Calculated properties

Task: estimate the PBEsol, harmonic result for NaAgBi2S4 [R-3m].
Answer: mean force constant of Ag by PBEsol 34 N/m

Q: What does r²SCAN+rVV10, averaged at 300 K give for Tl2PtSiS4 [I4/mcm]?
A: The mean hole mass is 0.514 mₑ.

Task: estimate the isotropic Eliashberg theory in PBEsol result for CuSb3 [R-3m].
Answer: superconducting temperature by isotropic Eliashberg theory 3.8 K

Q: What does DFT (r2SCAN) give for InHfS2 [R-3m]?
A: The formation energy is -1.27 eV per atom.

Q: What does DFT (PBEsol) give for Zr4Ga3Ge [Pmm2]?
A: The product of λ and the phonons' mean square energy is 106 meV² and the logarithmic mean energy of the phonons that couple is 17.8 meV.

Task: estimate the DFT (r2SCAN) result for Mg2Rh5ZnB2 [P4/mbm].
Answer: formation energy -0.63 eV per atom

Task: estimate the r²SCAN with independent particles and HSE06's gap, where absorption reaches 1 per μm result for Ba7Be2O6Te3 [R-3m] (remark: by direct transitions alone, 0.18 eV above the indirect gap).
Answer: photon energy at which absorption reaches 1 per μm 3.47 eV

Q: What does DFT (r2SCAN) give for Ba2MgMoN4 [P3121]?
A: The density is 5.09 g/cm³, the energy above competing phases is -9 meV/atom and the cohesive energy is 4.89 eV/atom.

Q: What does DFT (r2SCAN) give for 1T-TaSe2?
A: The root-mean-square Fermi velocity is 5.89 10⁵ m/s and the mean plasma frequency within the layers in r2SCAN is 5.21 eV.

When BiSCl (Pnma) is measured, the band gap is 1.89 eV (SbSI type).
Task: estimate the hybrid DFT (HSE06) result for demicheleite-(Cl) (BiSCl) [Pnma].
Answer: theoretical band gap 2.56 eV

Q: What does r²SCAN, from the Fermi surface give for SrRu2Si2 [I4/mmm]?
A: The mean plasma frequency is 2.96 eV.

Task: estimate the DFT (r2SCAN) result for Sr2Pd2Al [Fdd2].
Answer: mean ε2 of the transitions between bands from 800 to 2500 nm 39.8, mean absorption of a small sphere in water from 700 to 1350 nm 5.5 μm² per μm³ and mean absorption of a small sphere in water from 400 to 700 nm 32.7 μm² per μm³

Q: What does hybrid DFT (HSE06) give for NaZnPS4 [I-4]?
A: The volume is 24.4 Å³ per atom.

Q: What does DFT (r2SCAN) give for KScCr2O8 [C2/m]?
A: The volume is 16.1 Å³ per atom.

Q: What does DFT (r2SCAN) give for AuReO4 [C2/c]?
A: The volume is 18.7 Å³ per atom.

Q: What does phonons alone in r²SCAN, at 300 K give for NaLi2PdAg2 [P4/mmm]?
A: The mean free path of electrons at 300 K in r2SCAN is 24.0 nm.

In experiments on CaPb (P4/mmm), the formation enthalpy is -119.7 kJ/mol.
Q: What does DFT (r2SCAN) give for CaPb [Pm-3m]?
A: The formation energy is -0.64 eV per atom.

Q: What does DFT (r2SCAN) give for BiAuO3 [Pnma]?
A: The Debye mean of the sound speeds is 1.92 km/s, the highest sound speed in any direction is 3.51 km/s, the lowest sound speed in any direction is 1.09 km/s, the acoustic impedance of a polycrystal is 27.9 MRayl and the least lattice thermal conductivity at 300 K by Cahill's model is 0.55 W/(m K).

Q: What does hybrid DFT (HSE06) give for RbClO4 [Pnma]?
A: The theoretical least direct gap is 7.75 eV.

Q: What does DFT (PBEsol) give for IrBe2 [I4/mmm]?
A: The formation energy is -0.53 eV per atom.

Q: What does RPBE against the same mixture give for LiSn3 [F-43m] (compare: mixture)?
A: The energy in RPBE above the mixture of its competing phases is 53 meV per atom.

Q: What does r²SCAN+rVV10 give for YCuSb2 [P4/nmm]?
A: The density is 7.28 g/cm³, the energy above competing phases is -2 meV/atom, the cohesive energy is 4.22 eV/atom and the states at Fermi level is 0.31 per eV per atom.

Task: estimate the DFT (r2SCAN) result for Ba2LuCuO4 [P4/mmm].
Answer: formation energy -2.74 eV per atom

When K2Sn(OH)6 (R-3) is measured, the density is 3.197 g/cm³ (trigonal).
Q: What does r²SCAN+rVV10 give for K2Sn(OH)6 [R-3]?
A: The density is 3.26 g/cm³, the energy above competing phases is -35 meV/atom and the cohesive energy is 3.92 eV/atom.